Simulation summary

Sn3SiO8 (R-3), +2% uniaxial strain along [11-20] by DFT-PBE (remark: doubtful) => hole mass (harmonic mean over directions) 2.234 m_e
ordered TiSi0.5Ge0.5 (C2/m, no. 12) by AM05 => volume 14.8 Å³ per atom
Ba3ZrRu2O9 (P4/mmm, no. 123) by DFT-PBEsol => formation energy -2.40 eV per atom
NiSnOF5 (C2/m, no. 12) by PBE+U => formation energy -2.17 eV per atom
CdC2Se2 (Pc, no. 7) by PET-OMAD-S (machine-learned potential) => lowest optical phonon at the zone centre (negative if imaginary) 79.98 cm⁻¹
BaCd2CTe (P3m1, no. 156) by PET-MAD-S 1.6 (machine-learned potential) => elastic constant C44 30.85 GPa, Poisson's ratio (Hill average) 0.279, longitudinal speed of sound in a polycrystal 3.647 km/s, transverse speed of sound in a polycrystal 2.018 km/s, elastic Debye temperature 226.1 K
Sn2NCl (P-4m2) by PET-OMat-S (machine-learned potential) => volume 22.2 Å³ per atom
NbAs (I41md), -2.4% biaxial strain in the (001) plane by DFT-PBEsol (remark: doubtful) => energy relative to the unstrained cell 18.33 meV/atom
YNbSe2Te2 (P-6m2, no. 187) by r2SCAN+D3(BJ) => density 6.017 g/cm³, mean distance to the nearest neighbour 2.818 Å, lattice constant a 3.909 Å, lattice constant c 12.41 Å, mean distance from the Y site to its 6 nearest neighbours 2.797 Å
GaBP2 (P-4m2, no. 115) by SevenNet-l3i5 (machine-learned potential) (remark: without LO-TO splitting) => highest zone-center phonon frequency 687 cm⁻¹
In6TeSe3S2, sheet by DFT-r2SCAN => mean in-plane Young's modulus of the sheet 53.06 N/m
AgAuRe2O8 (I-4, no. 82) by DFT-r2SCAN => calculated band gap 1.38 eV
Na6Te2O8FCl (Fm-3m) by SevenNet-l3i5 (machine-learned potential) => lowest optical phonon at the zone centre (negative if imaginary) 54.36 cm⁻¹
NbN (Fm-3m) by AM05 (remark: doubtful) => density of states at the Fermi level 0.471 states/eV per atom, mean Fermi velocity 8.340 10⁵ m/s
ordered MoS1.5Te0.5 (P3m1, no. 156), -1.5% biaxial strain in the (0001) plane by PBE+D3(BJ) => mean electron effective mass 0.55 electron masses
Si5C3Ge2 (R3m), +3% biaxial strain in the (0001) plane by DFT-PBE => density of states within about 0.2 eV of the Fermi level 0.193 states/eV per atom, mean in-plane stress, positive in tension 3.651 GPa